Simulation summary

A gain peak (mostly the O-H stretch of OH bonded to two Hf) in the infrared difference spectrum (after less before, reacting groups only, field normal to the surface, 20 cm-1 line width) of the step O-MoF5* + H2O → O-MoF4(OH)* + HF (earlier: MoF6 binds at O-H and loses F as HF) on hydroxylated monoclinic HfO2(-111) slab carrying 2.3 bridging and 2.3 terminal OH groups per square nanometer (cell covering 1.3 square nanometres) was studied in r²SCAN+rVV10 (remark: such values missed their lab check in r2SCAN+rVV10; other bonds also changed, which the equation doesn't show; the product may have lower forms), where its harmonic frequency ω equals 3846 cm⁻¹.
Within RPBE-D3(0) on r²SCAN+rVV10 geometries, an isolated Ar atom on free-standing pristine single-layer 1H-WSe2 (remark: r2SCAN+rVV10 missed its lab check on the few such cases measured; bonds of the sheet break open; new bonds form within the sheet) is found to have an energy of the local minimum inside the opening referenced to the gas-phase species of 10.37 eV.
A Zn atom (neighbours O at 1.92, 1.95 and 2.08 Å; H at 1.62 Å; nearest metal In at 2.83 Å; 1.62 Å from the defect) at an O vacancy holding one H (charge -1; as H on metal; the missing O was bonded to 3 In and 1 Zn; nearest metals In at 1.8 Å, In at 2.2 Å, Zn at 2.2 Å, In at 2.3 Å and Zn at 3.7 Å) in amorphous mixed oxide of indium, gallium and zinc in the atomic proportions 2:1:2 was studied in LAK on r²SCAN geometries (remark: such values missed their lab check; a learned potential made the glass; it may ionize in a larger cell; metals trap two of the electrons, and in HSE06 such forms are almost never as stable as charge +1), where its zinc-67 quadrupolar coupling C_Q equals 28.0 MHz and its quadrupolar asymmetry parameter η_Q equals 0.14.
A C atom (in C4H10AlO3; bonded to 2 H, C and Al; one of 2 alike) of the adsorbed product of the step O-AlEt2* + O3 → O-AlEt(CH2CH2-OOOH)* (earlier: AlEt3 monomer binds at O-H and loses Et as C2H6) on hydroxylated α-Al2O3(0001) surface with 15.3 bridging OH groups per nm² (θ = 0.73 nm⁻²) was studied in r²SCAN+rVV10 (remark: the product may have lower forms), where its length of the C–H bond equals 1.10 Å, its interatomic distance between bonded C atoms equals 1.54 Å, its length of the C–Al bond equals 2.01 Å and its vertical position with respect to the top non-H surface atom prior to adsorption equals 2.7 Å.